{"formula": "InGaZnO₄ with an amorphous structure", "case": "nearest metal to an H on metal at an O vacancy holding one H (charge -1; with two electrons trapped on metals)", "xc": "DFT-r2SCAN", "remark": "such values missed their lab check; a learned potential made the glass; some sites may ionize in a larger cell; some sites include a lasting rearrangement of the glass; most sites are probably less stable than at charge +1", "average magnitude of C_Q(⁶⁷Zn) over 15 such Zn sites [MHz]": 20.7, "smallest absolute ⁶⁷Zn quadrupole coupling constant C_Q among 15 sites occupied by Zn [MHz]": 13.1, "greatest magnitude of C_Q = e²qQ/h for ⁶⁷Zn among 15 sites where the species is Zn [MHz]": 30.6, "standard deviation (1σ) of the magnitude of the ⁶⁷Zn quadrupolar coupling constant C_Q over 15 Zn sites [MHz]": 4.7, "size of the quadrupole coupling C_Q of ⁶⁷Zn (mean over the 12 sites where it's bonded to 3 O and 1 H) [MHz]": 20.7, "size of the quadrupole coupling C_Q of ⁶⁷Zn (mean over the 3 sites where it's bonded to 4 O and 1 H) [MHz]": 20.8}